First-principles data

Ta₃Te₂ in I4/mmm
functional: optB86b-vdW
crystallographic density Dx: 11.87 g/cm^3
signed distance to the hull of all other phases (positive above): 4 meV atom⁻¹
electronic density of states at the Fermi level N(EF): 0.50 per eV per atom

CaMgTi₂O₆ in Pmc2₁
functional: r2SCAN
crystallographic density Dx: 4.03 g/cm^3
signed distance to the hull of all other phases (positive above): 65 meV atom⁻¹
atomisation energy per atom: 6.30 eV atom⁻¹

AgSb4Se7 in P-3m1
functional: r2SCAN+rVV10
crystallographic density Dx: 6.15 g/cm^3
signed distance to the hull of all other phases (positive above): 8 meV atom⁻¹
atomisation energy per atom: 3.02 eV atom⁻¹
electronic density of states at the Fermi level N(EF): 0.30 per eV per atom

HfZr₂Se₆ in P-3m1
functional: r2SCAN
crystallographic density Dx: 5.75 g/cm^3
signed distance to the hull of all other phases (positive above): 1 meV atom⁻¹
atomisation energy per atom: 5.23 eV atom⁻¹